## Sc-Ti-Ir compound Sc2TiIr3 (space group P4/mmm, tetragonal)
DFT-r2SCAN results
volume: 16.1 Å³/atom

## WI2Cl2 (space group Cmmm, orthorhombic)
r²SCAN+U+rVV10 results
volume: 30.7 Å³/atom

## CsU(PO4)2 (space group C2/m)
r²SCAN+U results
volume: 18.6 Å³/atom

## LaAsO4 (space group I41/a)
DFT-r2SCAN results
volume: 13.3 Å³/atom

## sodium lead palladium fluoride (NaPbPdF6) (space group P4_2nm, tetragonal)
DFT-r2SCAN results
volume: 15.9 Å³/atom

## Zr-Ag compound ZrAg5 (space group C2/m, monoclinic)
DFT-r2SCAN results
volume: 18.0 Å³/atom

## Na2LaBiTe4 (space group P2/m)
r²SCAN+rVV10 results
volume: 33.2 Å³/atom

## NiNbO4 (space group I41md)
r²SCAN+U results
volume: 10.7 Å³/atom